Y3Os2Ge3 (Cmcm) / DFT-PBE / spin polarisation of the current, negative for the minority spin 0.0 %
Ra3Au (Immm), wavelength: 633, thickness: 10 / DFT-r2SCAN / redness a* -2 / yellowness b* -2 / chroma C* 3 / share of sunlight that a flat surface absorbs 40 % / transmittance of daylight through a film 10 nm thick 44 % / width of the hyperbolic range of photon energy 0.00 eV
Pd2SnPo (P-6m2) / DFT-r2SCAN / width of the hyperbolic range of photon energy 0.00 eV / chroma C* 9 / lightness L* 84 / redness a* -3 / yellowness b* 8 / least plasma energy over polarisations 5.05 eV
ordered Mg0.5Hg0.25Cd0.25 (Pmm2) / DFT-PBEsol / resistivity at 300 K of a square wire 8 nm wide 16.5 μΩ cm